Computed values

Calculations on Lu replacing Ir in IrGe4 (#152) (1 in 6) with BLYP (remark: doubtful: it includes the strain energy of another functional's geometry) yield a substitution energy of 1.14 eV.
With DFT (r2SCAN), we obtain for Ga2CoZr (#63) a unit cell dimension a of 4.015 Å, a cell parameter along the b axis of 9.486 Å and a lattice constant c of 6.379 Å.
Calculations on Pd3Co4 (#71) with MACE-MPA-0 (machine-learned potential) yield a ΔEf of 0.04 eV per atom.
With PET-OMAD-S (machine-learned potential), we obtain for the (100) surface of Mg2CdZn2Te5 (I-4m2) (6.7 Å film) a surface energy of 0.33 J/m².
Calculations on Au3Cu (P63/mmc) with DFT (r2SCAN) yield a density of electronic states g(E) within roughly 0.2 eV on either side of the Fermi level of 0.300 states/eV per atom.
Calculations on Al2GaIn2As5 (#44) with hybrid DFT (HSE06) yield a volume of 25.0 A^3/atom.
Calculations on a neutral Mn vacancy in ZrMnGa5 (P4/mmm) (28-atom cell, from the pure elements) with DFT (PBEsol) (remark: doubtful) yield an E_form of 0.00 eV.
Calculations on GaSrF5 (#15) with hybrid DFT (HSE06) yield a theoretical widest gap in the density of states around EF of 8.296 eV and a theoretical electronic gap between occupied and empty levels of 8.296 eV.
Calculations on P replacing C (next to 3 Ta and 3 W) in Mo2WTaC4 (#156) (1 in 16) with PET-OMat-S (machine-learned potential) yield a substitution energy of 0.92 eV.
With DFT (r2SCAN), we obtain for the (101) surface of Nb5AlSn2 (I4/mcm) (11.6 Å film) an average distance from each atom to its closest neighbor of 2.733 Å, an extent of the slab's atomic coordinates along the surface normal of 10.05 Å and a shortest interatomic distance of 2.615 Å.
With DFT (PBEsol), we obtain for a neutral missing Be atom (10-fold site) in Ta2Be17 (#166) (38-atom cell, Ta-rich) an E_form of 1.36 eV.
Calculations on In replacing Si in SiWO5 (#15) (1 in 4) with hybrid DFT (HSE06) yield a theoretical widest gap in the density of states around EF of 3.398 eV, a theoretical electronic gap between occupied and empty levels of 0.266 eV, a net μ_spin per cell of 1 μB and a maximum local spin moment of 0.202 μB.
With DFT-LDA, we obtain for a neutral missing U atom in Al3Pd2U (#191) (36-atom cell) (remark: not the ground state) a density of electronic states g(E) within roughly 0.4 eV on either side of the Fermi level of 1.331 states/eV per atom, a spin polarisation of the electronic states near the Fermi level of 56.40 %, a net μ_spin per cell of 10.63 μB and a maximum local spin moment of 1.919 μB.
Calculations on ZnCd4Te5(100) (#82) (10.1 Å film) with DFT (PBEsol) yield an electron affinity of 4.10 eV.
Calculations on RuNbP(010) (#62) (7.4 Å film) with DFT (PBEsol) yield a density of electronic states g(E) within roughly 0.2 eV on either side of the Fermi level of 0.737 states/eV per atom.
With DFT (r2SCAN), we obtain for Pd replacing Ru in Sn2Ru (#140) (1 in 8) a unit cell dimension a of 6.417 Å, a lattice constant c of 5.759 Å, a ⟨dNN⟩ (dopant site, 10-fold coordination) of 2.854 Å and a ΔV/V (per-atom volumes) of 0.648 %.
With DFT (PBEsol), we obtain for a thin (001)-oriented layer of InLiF3 (about 13 Å thick (on the ordered crystal's own axes), with Al for the outermost In) a density of electronic states g(E) within roughly 0.2 eV on either side of the Fermi level of 0.365 states/eV per atom.
With HSE12s, we obtain for Pt2SrSi (#180) a theoretical band-gap energy of 0.00 eV.
Calculations on NiCo3Ru2 (#156) with PET-OMat-S (machine-learned potential) yield a C44 of 95.03 GPa, a Poisson's ratio νH in the Hill approximation of 0.279, a longitudinal sound speed in the polycrystalline material of 6.009 km/s, a polycrystalline transverse sound velocity of 3.326 km/s and a Debye temperature (elastic) of 481.2 K.
Calculations on a neutral missing Sb atom (site 3 of 4) in GaIn4AsSb4 (#44) (30-atom cell, from the pure elements) with DFT (r2SCAN) yield an E_form of 2.52 eV.
Calculations on a neutral Nb-on-Zr antisite in a sheet of HfZrNbS6 (36-atom cell) with DFT (PBEsol) yield an electron work function of 5.58 eV.
With PET-OMat-S (machine-learned potential), we obtain for Zr2AuC (Cmcm) a VRH shear modulus G of 64.93 GPa, an E_VRH of 169.6 GPa, a Poisson's ratio νH in the Hill approximation of 0.306, a longitudinal sound speed in the polycrystalline material of 4.900 km/s, a polycrystalline transverse sound velocity of 2.589 km/s and a Debye temperature (elastic) of 336.6 K.
With DFT (PBEsol), we obtain for Zn2Cd2KAs3(11-20) (#166) (8.4 Å film) an electron affinity of 3.59 eV.
With DFT-LDA, we obtain for Al3CuRu2(010) (#65) (18.7 Å film) an electron work function of 5.00 eV.